Compound, Space group, Theory, E_form [eV atom⁻¹]
MoFe3, Pm-3n, r2SCAN, 0.2
Hf₄GeC₂P, "P6̄m2, hexagonal", r2SCAN, -1.1
K₂AgNbS₄, "Fddd, orthorhombic", r2SCAN+rVV10, -1.1
BaPd₂Si₄, "I4/mmm, tetragonal", r2SCAN, -0.5
BaPd₂Bi₂, "P4/nmm, tetragonal", r2SCAN+rVV10, -0.7
NiCuAu, "C2/m, monoclinic", r2SCAN, 0.1
Rb4SnBr6, R-3c, r2SCAN+rVV10, -1.7
BiMgFe₂O₆, "R3, rhombohedral", r2SCAN+U, -1.8
BaCa₂YAu₄, "R3̄m, rhombohedral", r2SCAN, -0.8
Ca₂PbSnCl₈, "P2/m, monoclinic", r2SCAN+rVV10, -2.0
Yb5Ru19P12, P-62m, r2SCAN, -0.9
Tl4ScPu3S8, R-3m, r2SCAN+rVV10, -1.5
CrPd₄Cu, "P4/mmm, tetragonal", r2SCAN, -0.1
CsTiSeS₂, "P1̄, triclinic", r2SCAN+rVV10, -1.4
Cm(OH)₂Cl, "P2₁/m, monoclinic", r2SCAN, -2.2
BaAuGe, "P2₁3, cubic", r2SCAN, -0.7